Computed values

- splitting of surface-bound HF into fluorine and hydrogen adatoms on the (110) face of molybdenum precovered with 11.6 carbon atoms per square nanometer, A = 1.12 nm²: harmonic transition-state theory on r2SCAN+rVV10//rev-vdW-DF2 (remark: the same calculation in rev-vdW-DF2 missed its lab check on clean surfaces' barriers; the layer has a lower arrangement that the search missed; the surface itself rearranges; counts from the reactant's rearranged layer; the search may have missed a lower arrangement of the layer; may include a further rebuilding of the surface; any barrier to entering the layer is left out) log10 of the reactive sticking probability at 300 °C, assuming no blocking by the layer -0.2
- the reaction Ru(EtCp)(dmpd)* → Ru(CH3C(CH)CHC(CH2)CH3)(EtCp)* + H* on Ru(0001) precovered with 5.0 H per nm², 1.59 nm² cell, dmpd: 2,4-dimethylpentadienyl: harmonic transition-state theory on r2SCAN+rVV10//rev-vdW-DF2 (remark: the same calculation in rev-vdW-DF2 missed its lab check on clean surfaces' barriers; the search may have missed a lower arrangement of the layer; any barrier to entering the layer is left out; may be too fast, as any rise to the separated fragments isn't counted) log10 of the reactive sticking probability at 300 °C, assuming no blocking by the layer 0.0
- the reaction HCl* → Cl* + H* on Si-terminated tetragonal MoSi2(112) precovered with 9.7 N per nm², 1.24 nm² cell: harmonic transition-state theory on RPBE//rev-vdW-DF2 (remark: the layer has a lower arrangement that the search missed; the barrier may be too high, as the path starts above the reactants' lowest state; the surface itself rearranges; may include a further rebuilding of the surface) log10 of the reactive sticking probability at 300 °C, assuming no blocking by the layer -7.9
- decomposition of HCOOH* to HCOO* + H* over Rh(111) in the presence of coadsorbed cyclopentadienyl (Cp) at 1.9 nm⁻², A = 1.57 nm²: harmonic transition-state theory on RPBE//rev-vdW-DF2 (remark: any barrier to entering the layer is left out) log10 of the reactive sticking probability at 300 °C, assuming no blocking by the layer -5.4
- reaction AlH3(N(CH3)3)* → AlH3* + N(CH3)3* on Al-terminated θ-CuAl2(001) precovered with 8.2 Cl per nm², A = 1.46 nm²: harmonic transition-state theory on rev-vdW-DF2 (remark: this method missed its lab check on clean surfaces' barriers; the surface itself rearranges; any barrier to entering the layer is left out; no saddle, and the path may rise further; may be too fast, as any rise to the separated fragments isn't counted) log10 of the reactive sticking probability at 300 °C, assuming no blocking by the layer 0.0
- reaction Ir(EtCp)(chd)* → Ir(cyclo[CH2CHCHCHCHCH])(EtCp)* + H* on Ir(111) precovered with 7.4 O per nm², 1.61 nm² cell, chd: 1,3-cyclohexadiene: harmonic transition-state theory on optB88-vdW//rev-vdW-DF2 (remark: the same calculation in rev-vdW-DF2 missed its lab check on clean surfaces' barriers; any barrier to entering the layer is left out; may be too fast, as any rise to the separated fragments isn't counted) log10 of the reactive sticking probability at 300 °C, assuming no blocking by the layer 0.0